Computed values

Within PBEsol, Y3Ag (space group P4/mmm) is found to have a cell volume per atom of 27.2 Å³/atom.
Ru<sub>2</sub>B (space group No. 58) was studied in r2SCAN, where its ρ<sub>calc</sub> equals 10.07 g cm⁻³, its mean nearest-neighbor separation equals 2.076 Å, its lattice parameter along the a axis equals 4.804 Å, its b-axis length equals 5.026 Å, its lattice parameter c equals 2.907 Å and its B-site bond length averaged over the 6 nearest neighbours equals 2.103 Å.
AgPN2 (space group I-42d) was studied in GAM, where its cell volume per atom equals 11.5 Å³/atom.
CaTlSbBr<sub>3</sub>Cl<sub>3</sub> (space group No. 1) was studied in PBEsol (remark: doubtful), where its effective mass of electrons equals 1.06 m_0.
Within r2SCAN, CdHgZn2Te4 (space group I-4) is found to have a cell volume per atom of 31.7 Å³/atom.
Within PBEsol, alpha-cristobalite germanium dioxide (space group No. 92) (ε<sub>biax</sub> = +1% in the (110) plane) is found to have a strain energy E<sub>s</sub> of 0.379 meV/atom and a mean in-plane normal stress in the tension-positive convention of 0.410 GPa.
Rb<sub>2</sub>AuAgTe<sub>2</sub> (space group No. 12) was studied in PET-OMAD-S (machine-learned potential), where its Voigt–Reuss–Hill shear modulus equals 6.36 GPa, its E<sub>VRH</sub> equals 16.37 GPa, its Poisson's ratio (Hill) equals 0.286, its isotropic aggregate V<sub>P</sub> equals 2.046 km/s, its transverse sound velocity v<sub>t</sub> of the polycrystalline aggregate equals 1.119 km/s and its elastic Debye temperature θ<sub>D</sub> equals 108.8 K.
Within PBEsol, indium oxide (space group No. 60) (+3% biaxial strain parallel to (010), zero out-of-plane strain) is found to have a strain energy E<sub>s</sub> of 24.83 meV/atom and a mean in-plane normal stress in the tension-positive convention of 9.960 GPa.
Within DD-RSH-CAM, NaCa<sub>2</sub>AsO (space group No. 123) (in the unit cell of NaCa<sub>2</sub>SbO) is found to have a theoretical minimum direct energy gap of 1.905 eV.
Within rev-vdW-DF2, calcium metavanadate (space group No. 12) (+1% uniaxial deformation along [001], cell otherwise fixed) is found to have a strain energy E<sub>s</sub> of 0.420 meV/atom and a σ<sub>uniaxial</sub> (tensile > 0) of 0.771 GPa.
TiNiSi4 (space group P4/mmm) was studied in r2SCAN, where its ab-plane electron-phonon resistivity at 300 K equals 17.04 uOhm cm, its phonon resistivity ρ<sub>ph</sub> parallel to c at T = 300 K equals 14.04 uOhm cm, its λ equals 0.236 and its mean free path of electrons at 300 K equals 10.95 nm.
Within PBEsol+D3(BJ), Mg4ZnHgO6 (space group C2/m) is found to have a ΔH<sub>f</sub> of -2.16 eV/atom.
Within LDA, MgCuZn<sub>2</sub> (space group No. 65) is found to have a mean density of states in a window of roughly ±0.2 eV centred on E<sub>F</sub> of 0.303 states/eV per atom and a mean Fermi velocity ⟨v<sub>F</sub>⟩ of 11.33 10⁵ m/s.
Within PBEsol, HgAsP (space group No. 156) is found to have a ρ<sub>calc</sub> of 7.117 g cm⁻³, a mean nearest-neighbor separation of 2.713 Å, a lattice parameter along the a axis of 3.399 Å and an As-site bond length averaged over the 3 nearest neighbours of 2.370 Å.
ZnScSe<sub>2</sub> (space group No. 123) was studied in LDA, where its mean density of states in a window of roughly ±0.2 eV centred on E<sub>F</sub> equals 0.404 states/eV per atom and its mean Fermi velocity ⟨v<sub>F</sub>⟩ equals 6.483 10⁵ m/s.
CuAl2-type iron digermanide (ε<sub>biax</sub> = +2.4% in the (110) plane) was studied in r2SCAN, where its softest optical mode frequency at q = 0 (negative if unstable) equals 116.3 cm⁻¹.